Calculated properties

optB88-vdW gives Pb2Sn2S2TeSe (space group Pc) (2 + 2 superlattice) an E_f of -0.5 eV atom⁻¹.
DFT-HSE06 predicts that a sheet of Bi2Se3 (two layers, parallel, Se over a deeper Se) has an electron affinity of 5.0 eV.
DFT-PBE predicts that MoWRu4Co2 (space group No. 187) (superlattice, 1/1 stacking) has an E_f of 0.1 eV atom⁻¹.
DFT (LDA) predicts that a 2D slab of BiSbSe2Te has an electron affinity of 5.0 eV.
DFT-PBEsol gives MgZnO2 (space group P-6m2) a theoretical bandgap of 1.2 eV. Experiment gives Mg0.5Zn0.5O (alloy) a band gap of 4.5 eV (film).
PET-OMat-S+D3(BJ) (machine-learned potential) predicts that CdMgZn2Se4 (space group P3m1) has a C44 of 16.24 GPa and a maximum zone-centre vibrational frequency of the computational cell of 313.7 cm⁻¹.
DFT (LDA) predicts that Al2AsP (space group No. 160) has a theoretical density of 3.118 g/cm3, a mean nearest-neighbour distance of 2.380 Å, an a-axis lattice constant of 3.919 Å, a cell length c of 19.20 Å and an average bond length from P to its 4 closest atoms of 2.377 Å.
PBE+D3(BJ) predicts that a sheet of CdCl2 (two layers, parallel, Cl over Cd) has an electron affinity of 4.2 eV.
PET-OMAD-S (machine-learned potential) predicts that TaNb3BiAsP2 (space group No. 25) (superlattice, 1/1 stacking) has an E_f of -0.6 eV atom⁻¹.
DFT (LDA) predicts that a 2D slab of PtS2 (bilayer, one layer rotated by 180°, S directly above S) has an ionization energy of 6.3 eV.
PET-MAD-S 1.6 (machine-learned potential) predicts that Cs2SnBr3Cl3 (space group No. 166) (superlattice, 2/2 stacking) has an E_f of -1.7 eV atom⁻¹.
DFT (LDA) gives CoRhNi2Cu2 (space group No. 156) (superlattice, 2/2 stacking) (remark: doubtful: it includes the strain energy of another functional's geometry) an E_f of 0.1 eV atom⁻¹.
revPBE+D3(BJ) gives Cs2Se (space group No. 225) a theoretical bandgap of 2.2 eV.
DFT-PBEsol predicts that CsRbSe (space group No. 123) (superlattice, 2/2 stacking) has a cell volume per atom of 45 Å3/atom.
DFT-PBE gives Mn6Hg2CN (space group No. 123) a magnetic moment of 1.9 μB per atom.
rSCAN predicts that TaInSeS (space group No. 25) (superlattice, 1/1 stacking) (remark: doubtful: it includes the strain energy of another functional's geometry) has an E_f of -0.9 eV atom⁻¹.
HSEsol predicts that a 2D slab of SnS2 (bilayer, one layer rotated by 180°, S directly above S) has an ionization energy of 7.4 eV.
HSE06@PBE predicts that vacancy-ordered double perovskite Cs2SnBr6 (space group Fm-3m) has a theoretical bandgap of 2.5 eV.
DFT-PBE predicts that HfNbO4 (space group P21) has a theoretical density of 8.179 g/cm3, a mean nearest-neighbour distance of 2.075 Å, an a-axis lattice constant of 5.094 Å, a b of 5.118 Å, a cell length c of 5.330 Å and a β (conventional cell) of 101.5 deg.
DFT (LDA) predicts that Sn2S2SeTe (space group P3m1) has a theoretical bandgap of 0.0 eV.
DFT-PBEsol gives Ge2SnSiO8 (space group No. 1) (superlattice, 1/1 stacking) a theoretical density of 3.778 g/cm3, a mean nearest-neighbour distance of 1.719 Å, an a-axis lattice constant of 4.970 Å, a b of 5.038 Å, a cell length c of 7.374 Å and an average bond length from Si to its 4 closest atoms of 1.632 Å.
DFT-HSE06 gives a sheet of PtSSe (two layers, turned 180°, Se over Se) (remark: doubtful) an electron affinity of 5.1 eV.
r2SCAN+D3(BJ) predicts that HfZrS2SeTe (space group No. 8) (superlattice, 1/1 stacking) has an E_f of -1.6 eV atom⁻¹.
HSE06+D3(BJ) predicts that a sheet of InGaS2 (two layers, turned 180°, S over S) has a theoretical bandgap of 2.5 eV.